Calculated properties

HSE06 predicts that a sheet of ZrS2 has an electron affinity χ of 5.0 eV.

PBEsol predicts that a freestanding sheet of PtSnS₂Se₂ has an electron affinity χ of 4.7 eV.

rev-vdW-DF2 gives a freestanding sheet of GeSb₂S₄ (remark: doubtful) an electron affinity χ of 6.1 eV.

PBEsol gives a freestanding sheet of HgPSe₂S an electron affinity χ of 4.3 eV.

HSE06@PBE predicts that a freestanding sheet of AlBAs₂ has an electron affinity χ of 3.2 eV.

r2SCAN+rVV10 predicts that a freestanding sheet of Sn₂TiS₆ (biaxially strained in plane by +1.5%) has an electron affinity χ of 5.9 eV.

RPBE predicts that a freestanding sheet of Bi₄Te₃Se₃ has an electron affinity χ of 4.5 eV.

PBEsol gives a sheet of GaS (-1.5% biaxial strain in its plane) an electron affinity χ of 3.6 eV.

r2SCAN gives a freestanding sheet of AlSe an electron affinity χ of 3.4 eV.

optB86b-vdW gives a freestanding sheet of BiSbSe₂Te (biaxially strained in plane by +1%) an electron affinity χ of 5.1 eV.

HSE03 predicts that a freestanding sheet of Sn₃SSe₅ (biaxially strained in plane by +1%) (remark: doubtful) has an electron affinity χ of 5.2 eV.

HSE06@PBE predicts that a freestanding sheet of PtZrSe₂Te₂ (biaxially strained in plane by +3%) (remark: doubtful) has an electron affinity χ of 4.4 eV.

HSEsol gives a freestanding sheet of Bi₅SbTe₉ an electron affinity χ of 4.4 eV.

PBE+D4 predicts that a freestanding sheet of Sb₂S₃ (uniaxial strain of +1.6% parallel to the shortest primitive vector, no Poisson relaxation) has an electron affinity χ of 5.1 eV.

PBEsol gives a freestanding sheet of WTe₂ (+0.8% in-plane uniaxial strain perpendicular to the shortest lattice vector) an electron affinity χ of 3.6 eV.

r2SCAN+rVV10 gives a freestanding sheet of HfSe₂ an electron affinity χ of 4.9 eV.